Computed values

methyl-terminated amorphous SiO2 with residual OH (2.8 Si-CH3 and 1.4 OH per nm²), a model of SiOCH, pentakis(dimethylamido)tantalum adsorbed, 1.45 nm² periodic slab, gas held at 10 Pa; transition-state theory on rev-vdW-DF2//r²SCAN+rVV10 (remark: not checked against measurements; one patch of a glass that a learned potential made; the slab may have a lower form); log10(equilibrium coverage) of the molecularly adsorbed species at 250 °C, as a fraction of sites and with reactions neglected: -8.3
clean tungsten (110) surface, H2O adsorbed on a full inhibitor layer of butanethiol (bound by BuSH → C4H9* + S* + ½ H2; 2.7 per nm²), 1.48 nm² periodic slab, gas held at 10 Pa; transition-state theory on optB88-vdW//r²SCAN+rVV10 (remark: r2SCAN+rVV10 missed its lab check on layers' densities and losses; includes a rearrangement of the surface); log10(equilibrium coverage) of the molecularly adsorbed species at 250 °C, as a fraction of sites and with reactions neglected: -7.1
clean copper (111) surface, RuO4 adsorbed on a full inhibitor layer of aniline (bound by aniline → C6H6N* + ½ H2; 5.4 per nm²), 1.48 nm² periodic slab, gas held at 10 Pa; transition-state theory on r²SCAN+rVV10 (remark: not checked against measurements; with estimated vibrations); log10(equilibrium coverage) of the molecularly adsorbed species at 250 °C, as a fraction of sites and with reactions neglected: -6.1
amorphous Si3N4 with 4.3 NH2 and 4.3 NH per nm², MoOF4 adsorbed on a full inhibitor layer of acetylacetone (enol) (bound by Hacac + NH2* → C5H7O2* + NH3; 3.4 per nm²), 1.16 nm² cell, gas at 10 Pa; transition-state theory on HSE06-D3(BJ)//r²SCAN+rVV10 (remark: not checked against measurements; one patch of a glass that a learned potential made; the slab has a lower form; with estimated vibrations); log10(equilibrium coverage) of the molecularly adsorbed species at 400 °C, as a fraction of sites and with reactions neglected: -3.3
amorphous Al2O3 with 7.2 OH per nm², MoCl5 adsorbed on a full inhibitor layer of benzotriazole (bound by benzotriazole + OH* → C6H4N3* + H2O; 3.6 per nm²), less one molecule per cell,, 1.11 nm² cell, gas at 10 Pa; transition-state theory on r²SCAN+rVV10 (remark: not checked against measurements; one patch of a glass that a learned potential made; the slab has a lower form; with estimated vibrations); log10(equilibrium coverage) of the molecularly adsorbed species at 400 °C, as a fraction of sites and with reactions neglected: -3.5
clean ruthenium (0001) surface, pentanenitrile adsorbed, 1.01 nm² periodic slab, gas held at 10 Pa; transition-state theory on optB88-vdW//r²SCAN+rVV10 (remark: not checked against measurements); log10(equilibrium coverage) of the molecularly adsorbed species at 250 °C, as a fraction of sites and with reactions neglected: 0.0
amorphous HfO2 surface with an OH density of 6.7 nm⁻², trichloro(cyclopentadienyl)hafnium adsorbed on a full inhibitor layer of bis(dimethylamino)dimethylsilane (bound by SiMe2(NMe2)2 + H* → SiC4H12N* + C2H7N; 1.7 per nm²), 1.19 nm² periodic slab, gas held at 10 Pa; transition-state theory on rev-vdW-DF2//r²SCAN+rVV10 (remark: not checked against measurements; one patch of a glass that a learned potential made; with estimated vibrations); log10(equilibrium coverage) of the molecularly adsorbed species at 250 °C, as a fraction of sites and with reactions neglected: -10.0
AlN(0001), with NH2 on three in four of the top Al atoms and NH3 on the rest, HfCl4 adsorbed, 1.00 nm² cell, gas at 10 Pa; transition-state theory on optB88-vdW//r²SCAN+rVV10 (remark: not checked against measurements; the polar slab has an unscreened field); log10(equilibrium coverage) of the molecularly adsorbed species at 250 °C, as a fraction of sites and with reactions neglected: -1.2
native cobalt oxide, modelled as wurtzite CoO(0001) with 5.7 bridging OH/nm², HfCl4 adsorbed on a full inhibitor layer of butanethiol (bound by BuSH + OH* → C4H9S* + H2O; 5.7 per nm²), less one molecule per cell,, 1.40 nm² periodic slab, gas held at 10 Pa; transition-state theory on optB88-vdW//r²SCAN+rVV10 (remark: not checked against measurements; this method nearly closes the oxide's gap; with estimated vibrations); log10(equilibrium coverage) of the molecularly adsorbed species at 250 °C, as a fraction of sites and with reactions neglected: -5.1
clean molybdenum (110) surface, MoO2Cl2 adsorbed on a full inhibitor layer of thiophene (bound by thiophene → C4H4S*; 2.6 per nm²), less one molecule per cell,, 1.54 nm² periodic slab, gas held at 10 Pa; transition-state theory on r²SCAN+rVV10 (remark: not checked against measurements; with estimated vibrations); log10(equilibrium coverage) of the molecularly adsorbed species at 400 °C, as a fraction of sites and with reactions neglected: 0.0
bare (100) face of TiN, MoO2Br2 adsorbed on a full inhibitor layer of bis(dimethylamino)dimethylsilane (bound by SiMe2(NMe2)2 → SiC4H12N* + C2H6N*; 1.1 per nm²), 1.78 nm² periodic slab, gas held at 10 Pa; transition-state theory on rev-vdW-DF2//r²SCAN+rVV10 (remark: not checked against measurements; with estimated vibrations); log10(equilibrium coverage) of the molecularly adsorbed species at 400 °C, as a fraction of sites and with reactions neglected: 0.0